ordered Mg0.125Zn0.875Se in F-43m, cubic, C replacing Zn, ordered alloy, 24g site, 4 Se neighbours at a mean 2.46 Å by DD-RSH-CAM → (2+/1+) CTL above the VBM 1.20 eV, (2+/1+) CTL below the CBM 2.00 eV, (1+/0) CTL above the VBM 1.88 eV, (1+/0) CTL below the CBM 1.32 eV, (0/1-) CTL above the VBM 2.33 eV, (0/1-) CTL below the CBM 0.88 eV